Simulation summary

crystal  symmetry  case  theory  result
Cd6Co  R-3  -  DFT (LDA)  V/N 17.8 Å³ per atom
CuSn2Sb3  No. 8  +0.5% biaxial strain in the (001) plane  vdW-DF  electronic DOS in a window of about ±0.4 eV centered on the Fermi energy 0.222 states/eV per atom